compound  symmetry  system  method  remark  result  lab value
tetragonal ordered HgS$_{0.8}$Te$_{0.2}$  No. 119  -  Stillinger-Weber (force field)  -  shear modulus (Hill average) 20.15 GPa; Young's modulus (Hill average) 54.49 GPa; elastic constant C11 86.80 GPa; elastic constant C12 43.36 GPa; elastic constant C13 52.56 GPa; elastic constant C33 83.12 GPa  -
trigonal Nb$_{2}$Hf$_{3}$  No. 156  -  DFT-PBEsol  -  density of states within about 0.2 eV of the Fermi level 1.339 states/eV per atom  -
GeNb2SiV2  P4mm  -  PW91  -  density of states within about 0.2 eV of the Fermi level 0.518 states/eV per atom  -
monoclinic Sn$_{2}$Cu$_{3}$Ni$_{3}$  No. 6  -  PET-MAD-S 1.6 (machine-learned potential)  -  volume 13.1 Å³/atom  -
monoclinic ordered Sn$_{0.5}$Ge$_{0.5}$O$_{2}$  No. 14  -  DFT-PBE  -  calculated band gap 0.73 eV  -
orthorhombic ordered Sn$_{0.25}$Si$_{0.75}$C  No. 38  -  DFT-PBE  -  electron effective mass 0.30 m_e  -
rhombohedral CdGaInO$_{4}$  No. 160  shear strain of +6.75% between the [1-100] and [11-20] directions  DFT-PBE  doubtful  hole mass (harmonic mean over directions) 0.897 m_e  -
orthorhombic ordered Ga$_{1.5}$Al$_{0.5}$BN$_{3}$  No. 38  -  r²SCAN+rVV10  -  calculated smallest direct gap 2.324 eV  -
monoclinic ordered InTe$_{0.5}$Se$_{0.5}$  No. 8  shear strain of +1.12% between the [001] and [010] directions  r²SCAN+D3(BJ)  -  calculated smallest direct gap 0.705 eV  -
hexagonal MnSi  No. 194  -  DFT-PBE  -  density 4.030 g/cm³; mean distance to the nearest neighbour 2.310 Å; lattice constant a 4.135 Å; lattice constant c 4.621 Å; shortest distance from Mn to another atom 2.310 Å  MnSi (P213): density = 5.9 g/cm³ (given as specific gravity)
monoclinic CoTl$_{2}$AgF$_{6}$  No. 12  -  PBE+U  -  volume 16.1 Å³/atom  -
orthorhombic PtCoB$_{2}$  No. 38  -  RPBE  -  calculated band gap 0.00 eV  -
In2SbAsSeTe5  Pm  +1% biaxial strain in the (001) plane  PBE+D3(BJ)  -  energy relative to the unstrained cell 1.116 meV/atom; mean in-plane stress, positive in tension 0.630 GPa  -
tetragonal InPt$_{5}$As  No. 123  -  PET-OMat-S (machine-learned potential)  -  formation energy -0.34 eV/atom  -
monoclinic ordered Zr$_{0.25}$Ti$_{0.75}$O$_{2}$  No. 8  -3% (100) biaxial strain  DFT-PBE  -  electron effective mass 1.75 m_e  -
orthorhombic WSi  No. 65  -  DFT-r2SCAN  -  density of states within about 0.2 eV of the Fermi level 0.527 states/eV per atom  -
hexagonal NbVCP  No. 187  -1.6% (10-10) biaxial strain  PET-MAD-S 1.6 (machine-learned potential)  -  volume 12.2 Å³/atom  -
hexagonal ZnCu$_{3}$NiCo$_{3}$  No. 187  -  DFT-PBEsol  -  lattice constant a 4.974 Å; lattice constant c 4.141 Å; density 9.198 g/cm³; mean distance to the nearest neighbour 2.464 Å  -
tetragonal ordered Hf$_{0.25}$Ti$_{0.75}$N  No. 123  -0.5% (001) biaxial strain  SevenNet-0 (machine-learned potential)  -  volume 10.1 Å³/atom  -
monoclinic ordered SrI$_{0.25}$Cl$_{1.75}$  No. 6  -  PET-OMat-S (machine-learned potential)  -  volume 28.2 Å³/atom  -
TiGaSb  Fdd2  -  DFT-PBEsol  -  density of states within about 0.2 eV of the Fermi level 0.387 states/eV per atom  -
Nb4SiTe4  -  sheet  PBE0@PBE  doubtful: the step to a band edge, which was taken from another method's bands, may not hold here  ionization potential 5.29 eV  -
Sc3Ti2N3O4  I-4m2  -  DFT (LDA)  -  formation energy -2.58 eV/atom  -
gamma-Ni  -  -  DFT-PBEsol  -  magnetic moment 0.58 μB/atom  saturation moment per atom = 0.61 μB (fcc, 298 K)